Computed values

cyclo[CH(SiH)CHCHCHCH]* ⟶ (Cp)* + SiH* on CoSi2(110) with mixed Co/Si termination
functional: harmonic transition-state theory on optB88-vdW//rev-vdW-DF2
remark: the same calculation in rev-vdW-DF2 missed its lab check on barriers
lg(k_fwd/s⁻¹) at 200 °C: 7.9
lg(k_fwd/s⁻¹) at 300 °C: 9.0
lg(k_fwd/s⁻¹) at 400 °C: 9.8
log10 k_b (s⁻¹ per site, unit coverages) at 300 °C: 5.5

reaction Si2H6* → 2 SiH3* on Ni/Si-terminated NiSi(111) precovered with 1.9 Me-amd per nm², 1.54 nm² cell, Me-amd: N,N'-dimethylacetamidinate
functional: harmonic transition-state theory on RPBE//rev-vdW-DF2
remark: an adsorbed state may be short-lived; the search may have missed a lower arrangement of the layer; the barrier may be far too high, as the top wasn't joined to the reactant; getting through the layer probably has a higher barrier; no saddle, as the path falls straight to the products; the reactant is unbound in this method, so this means little
lg(k_fwd/s⁻¹) at 200 °C: 8.3
lg(k_fwd/s⁻¹) at 300 °C: 8.6
lg(k_fwd/s⁻¹) at 400 °C: 8.8